Computed values

Task: estimate the r²SCAN result for NaIn2I2Cl (C2/c).
Answer: average distance d_avg from I to the 6 nearest atoms 3.394 Å and average distance d_avg from Cl to the 6 nearest atoms 3.148 Å

Task: estimate the r²SCAN result for Sn4O2F2IBr (Cmm2).
Answer: average distance d_avg from I to the 6 nearest atoms 3.584 Å

Q: What does r²SCAN give for monoclinic Na₂In₄I₃Cl₃ (No. 5)?
A: The average distance d_avg from I to the 6 nearest atoms is 3.394 Å and the average distance d_avg from Cl to the 6 nearest atoms is 3.154 Å.